DFT results

low-density amorphous structure of InGaZnO4 at 5.24 grams per cubic centimetre, O atom (bonded to 1 In, 1 Ga and 1 Zn; 3.69 Å from the defect) at an O vacancy (charge +2; the missing O was bonded to 1 In, 1 Ga and 1 Zn; nearest metals In at 2.5 Å, Zn at 2.7 Å, Ga at 2.8 Å, Zn at 3.0 Å and In at 3.1 Å) | HSE06 on r2SCAN geometries (remark: such values missed their lab check; a learned potential made the glass) | ¹⁷O quadrupole coupling C_Q (eQV_zz/h) 4.56 MHz